When CdS3Zn2 (P31m) is calculated with LDA, the theoretical largest eigenvalue gap in the neighborhood of the Fermi level is 1.389 eV and the theoretical E_gap (HOMO-LUMO) is 1.389 eV.